formula, symmetry, method, mean distance from Si to its 4 nearest neighbours [Å]
Ge3 N4 O2 Si1, "P1, #1", PBE, 1.717